DFT results

Crystal, Space group, Case, Functional, Remark, Result
LuAlB4, Pbam, "r2SCAN structure, axes c < a < b", DFT-r2SCAN, -, "product ρλ of resistivity and mean free path (constant mean free path, along a) 32.5 ×10⁻¹⁶ Ω m²; product ρλ of resistivity and mean free path (constant mean free path, along b) 32.9 ×10⁻¹⁶ Ω m²; product ρλ of resistivity and mean free path (constant mean free path, along c) 13.6 ×10⁻¹⁶ Ω m²; product ρλ of resistivity and mean free path (constant mean free path, from the conductivity's mean over directions) 22.2 ×10⁻¹⁶ Ω m²"
methylated a-SiO2 (SiOCH model) with 2.8 Si-CH3 and 1.4 OH per nm², -, "reaction [C4H12NSi]* + Ru(PhEt)(Et-chd) → [C4H12NSi]Ru(PhEt)* + Et-chd (Ru(PhEt)(Et-chd) = (1-ethyl-1,4-cyclohexadiene)(ethylbenzene)ruthenium) at a full inhibitor layer of bis(dimethylamino)dimethylsilane (bound by SiMe2(NMe2)2 + H* → SiC4H12N* + C2H7N; 0.7 per nm²), 1.45 nm² cell, gas at 10 Pa", transition-state theory on HSE06-D3(BJ)//r2SCAN+rVV10, "not checked against measurements; from a constrained structure, not a true saddle; one patch of a glass that a learned potential made; the slab may have a lower form; with estimated vibrations", log10 of the rate constant of the reaction from the adsorbed state in s⁻¹ (250 °C) -15.4